Simulation summary

optB88-vdW//r2SCAN+rVV10 gives the reaction [C4H10O3P]H* + Hf(NEtMe)4 → [C4H10O3P]Hf(NEtMe)3* + HNEtMe (Hf(NEtMe)4 = tetrakis(ethylmethylamido)hafnium) at a full inhibitor layer of butylphosphonic acid (bound by BuPO3H2 → PC4H10O3* + ½ H2; 5.7 per nm²), less one molecule per cell, on clean Ru(0001) surface (1.57 nm² cell) (remark: not checked against measurements; a chelated product may be lower; a product has no bond to the surface, and might desorb; the reference layer relaxed to a lower form; the separated products may be too high) a reaction energy (from the separated reactants to the separated products) of -0.90 eV.